Calculated properties

ordered Cd0.5Zn0.5O (Cm), -4.5% biaxial strain in the (001) plane by r2SCAN meta-GGA -> mean atomic volume 13.5 Å³ per atom
ZnCo2S4 (Fd-3m) by DFT (PBEsol) -> mean atomic volume 15.2 Å³ per atom
Cu6InAuS4 (R-3), -0.5% biaxial strain in the (10-10) plane by PET-OMAD-S (machine-learned potential) (remark: doubtful: the cells may differ in a second way, such as a distortion that only some of them made, so their differences needn't come from the stated change) -> mean atomic volume 15.5 Å³ per atom
MgZnAl4O8 (F-43m), +2.4% biaxial strain in the (001) plane by DFT (PBEsol) -> mean atomic volume 9.8 Å³ per atom
Mo2PtAg (Pmm2), +2% uniaxial strain along [001] by EAM (force field) -> mean atomic volume 16.8 Å³ per atom
Ti5Nb2N7 (C2/m), C2/m order with 48% unlike pairs by DFT (PBE) -> mean atomic volume 9.9 Å³ per atom
PbCd2S3 (Cc), Cc order by RPBE -> mean atomic volume 30.2 Å³ per atom
CoNiO2 (P2/m) by CHGNet 0.3.0 (machine-learned potential) (remark: doubtful) -> mean atomic volume 9.6 Å³ per atom